formula; space group; system; theory; remark; result
ordered Sc0.5Al0.5N; Cm, monoclinic; -; mBJ; -; m_e* 1.83 m_e
ZrBaO3; Cmmm, orthorhombic; Nb_Zr, doped with 16.7% niobium and biaxially strained by +1.2% in the (110) plane; DFT (PBE); doubtful; "total spin moment m_s of the cell 0.167 μ_B; largest local magnetic moment (spin contribution) 0.050 μ_B"